Computed values

| formula | symmetry | case | method | result |
|---|---|---|---|---|
| LiYO2 | P4/nmm | on the lattice of LiBiO2 | MGGAC | median energy of the optical transitions 8.989 eV |
| ScB2C | Pmma | - | GGA-PBEsol | energy of formation -0.47 eV/atom |
| LiTiCoSn | F-43m | - | optPBE-vdW | hole mass (harmonic mean over directions) 1.390 m_e; shear modulus (Hill average) 66.09 GPa; Young's modulus (Hill average) 167.1 GPa; elastic constant C11 191.4 GPa; elastic constant C12 81.63 GPa |
| rock-salt GaTe | Fm-3m | -0.75% uniaxial strain along [001] | OFR2 | density of states within about 0.2 eV of the Fermi level 0.391 states/eV per atom; mean Fermi velocity 11.45 10⁵ m/s; energy relative to the unstrained cell 0.407 meV/atom; uniaxial stress, positive in tension -0.570 GPa |
| AuNi2InSn4 | P-3m1 | -1% biaxial strain in the (11-20) plane | r2SCAN meta-GGA | volume 20.4 Å³/atom |
| NbRh2Zn | I4/mmm | +3.6% shear strain between [001] and [110] | DFT-LDA | density of states within about 0.2 eV of the Fermi level 0.383 states/eV per atom; mean Fermi velocity 5.459 10⁵ m/s |
| CuAlSSe | Pc | P1 order with 50% unlike pairs | r2SCAN meta-GGA | volume 19.9 Å³/atom |
| Ba2Ni3PtP8 | P-4m2 | - | r2SCAN meta-GGA | volume 18.1 Å³/atom |
| Ga2TeSe | P63mc | - | rev-vdW-DF2 | mean electron mass 0.09 m_e |
| o-hafnium oxide | Pca2_1 | - | GGA-PBEsol | mean electron mass 1.91 m_e |
| Ge2MnTe4 | R-3m | - | vdW-DF-cx | net moment 0.48 μB/atom |
| Pb3Sn2SSe4 | R3m | -3% biaxial strain in the (0001) plane | r2SCAN meta-GGA | lattice constant a 4.166 Å; lattice constant c 54.23 Å; density 7.376 g/cm³; mean distance to the nearest neighbour 2.986 Å; shortest distance from Se to its first shell of neighbours 2.977 Å; longest distance from Se to its first shell of neighbours 3.062 Å |